Calculated properties

We ran binary-encounter-Bethe (BEB) theory on G0W0 levels//ωB97X-D3(BJ) on gaseous Al(NMe2)3 (name: tris(dimethylamido)aluminium) (remark: not checked against measurements) and found that its total electron-impact ionization cross section at 70 eV is 29.3 Å², its total electron-impact ionization cross section at 100 eV is 28.3 Å², its total electron-impact ionization cross section at 200 eV is 22.2 Å², its total electron-impact ionization cross section at 500 eV is 12.9 Å² and its total electron-impact ionization cross section at 1000 eV is 7.79 Å².

When a free-standing (1̄11) slab of monoclinic (P21/c) Hf₀.₅Zr₀.₅O₂ with 6 cation layers (layer-ordered Hf/Zr, no adsorbates, 1 Ca on Hf sites with 1 O vacancy per 44 Å² cell, dopants in the middle layers) is calculated with r2SCAN+rVV10 (remark: not checked against measurements; the k-mesh can miss a band edge), the ionisation energy (face with the higher vacuum level) is 6.84 eV, the ionisation energy (face with the lower vacuum level) is 6.70 eV, the electron affinity (face with the higher vacuum level) is 3.42 eV, the electron affinity (face with the lower vacuum level) is 3.28 eV and the calculated band gap (counting any surface states) is 3.43 eV.

When the aqueous cleavage of the Si-Si bond of SiH(OSiH3)(SiH3)-SiH3 (a cluster model of silicon's native oxide) by water (helped by NH3) (extra explicit waters: 3, etchant: 1 M, mechanism: associative) is calculated with LC-ωPBE-D3(BJ)/SMD//B3LYP-D4 (remark: this method missed its lab check), the Gibbs energy barrier at 25 °C (largest rise from the reactants or any minimum reached first) is 64.2 kJ/mol and the log10 of the Eyring rate per bond in s⁻¹ (25 °C, 1 mol/L of etchant) is 1.5.

We ran rev-vdW-DF2 on Ta((CH₃)₃CNH₂)(NH)* → Ta(NH)* + (CH₃)₃CNH₂* on the N-terminated ε-TaN(101̄1) surface and found that its Ta-N distance in the transition state (breaking bond) is 3.50 Å, its magnitude of the transition state's imaginary frequency (rigid slab) is 148 cm-1, its net Bader charge on the adsorbate in the transition state is -0.31 e and its zero-point correction to the forward barrier is -0.05 eV.